Formula, Symmetry, System, Theory, Result
tetragonal La2Ni3ZnSb4, P-4m2, "+1% uniaxial strain along [110], other dimensions held", hybrid DFT (HSE06), theoretical electronic band gap 0.00 eV
hexagonal SnZnSSe, P6_3mc, -, DFT (PBEsol), atomic volume 26.9 Å³ per atom